Computed values

[r2SCAN] tetragonal AuInGa (P4/nmm): interband ε2 (3 eV) = 8.3, interband ε2 (5 eV) = 4.0
[r2SCAN] BaIrCuZn (R3m): interband ε2 (3 eV) = 7.6, interband ε2 (5 eV) = 3.4